Task: estimate the ωB97M-V/SMD//B3LYP-D4 result for the aqueous cleavage of the Ge-N bond of GeF3-NHGe(OH)3 (a cluster model of the oxidised surface of a nitride of Ge) by HF2⁻ (3 further explicit waters, etchant at 1 mol/L, associative path) (remark: this method missed its lab check).
Answer: electronic energy of the product complex relative to the isolated reactants -204.7 kJ mol⁻¹

Task: estimate the ωB97M-V/SMD//B3LYP-D4 result for the solution-phase Si-Si bond oxidation of Si(SiH3)(OH)2-SiH3 (Si cluster model, oxidizer: H2O2, solvent: water) (2 further explicit waters, etchant at 1 mol/L, multistep oxidation) (remark: this method missed its lab check).
Answer: electronic energy of the product complex relative to the isolated reactants -588.2 kJ mol⁻¹

Q: What does ωB97M-V/SMD//B3LYP-D4 give for the aqueous cleavage of the Al-P bond of AlCl2(H2O)-PH2 (a cluster model of AlP) by HF (3 further explicit waters, etchant at 1 mol/L, a path on which the metal first binds the new group) (remark: this method missed its lab check; includes the metal's uptake of water; the metal may hold too few waters)?
A: The electronic energy of the product complex relative to the isolated reactants is -162.4 kJ mol⁻¹.

Q: What does ωB97M-V/SMD//B3LYP-D4 give for the aqueous cleavage of the Si-O bond of Si(OH)3-OGe(OH)3 (a cluster model of SiGe's oxide) by HF with HCl (3 further explicit waters, etchant at 1 mol/L, its parts already together, associative path) (remark: this method missed its lab check)?
A: The electronic energy of the product complex relative to the isolated reactants is -88.6 kJ mol⁻¹.

Q: What does ωB97M-V/SMD//B3LYP-D4 give for Ti-N cleavage by aqueous HF2⁻ etchant on surface-oxidized Ti nitride (surface cluster model Ti(OH)3-NHTi(OH)3) (3 further explicit waters, etchant at 1 mol/L, a path on which the metal first binds the new group) (remark: this method missed its lab check; includes the metal's uptake of water; the metal may hold too few waters; forms with a further bridge, which can be much lower, were left out)?
A: The electronic energy of the product complex relative to the isolated reactants is -235.3 kJ mol⁻¹.

Q: What does ωB97M-V/SMD//B3LYP-D4 give for the reaction of H3O⁺(aq) with the low-k SiOCH model cluster Si(CH3)F2-OSiH3 that hydrolyzes the Si–O bond (3 further explicit waters, etchant at 1 mol/L, associative path) (remark: this method missed its lab check; probably too high, as the hydronium must stay beside the bond)?
A: The electronic energy of the product complex relative to the isolated reactants is -6.4 kJ mol⁻¹.

Task: estimate the ωB97M-V/SMD//B3LYP-D4 result for water attack on cluster-modeled InP (In(OH)2(H2O)-PH2) with In-P bond rupture in aqueous solution (3 further explicit waters, in pure water, hydrolysis) (remark: this method missed its lab check; includes the metal's uptake of water; the metal may hold too few waters).
Answer: electronic energy of the product complex relative to the isolated reactants -20.2 kJ mol⁻¹

Task: estimate the ωB97M-V/SMD//B3LYP-D4 result for HF2⁻-induced splitting of SiF3-OSiH3 (SiO2 model cluster) at its Si–O bond under aqueous conditions (4 further explicit waters, etchant at 1 mol/L, associative path) (remark: this method missed its lab check).
Answer: electronic energy of the product complex relative to the isolated reactants -117.7 kJ mol⁻¹